Calculated properties

gaseous F3NO, name: trifluoramine oxide / ωB97M-V//ωB97X-D3(BJ) / F 2p contribution to the orbital occupied by the extra electron at the optimized anion geometry 74 % / N 2s contribution to the orbital occupied by the extra electron at the optimized anion geometry 15 % / N 2p contribution to the orbital occupied by the extra electron at the optimized anion geometry 8 % / root-mean-square orbital radius r_rms of the excess electron (relaxed anion) 1.6 Å